Computed values

compound	symmetry	method	remark	alloy formation enthalpy from the Pmm2 parent compounds Ga$_5$ScN$_6$ and In$_5$ScN$_6$ [meV atom⁻¹]
In$_3$Ga$_2$ScN$_6$	Pmm2	BLYP	doubtful: it includes the strain energy of another functional's geometry	27.59
InGa$_4$ScN$_6$	Pmm2	HSE06 hybrid DFT	-	14.57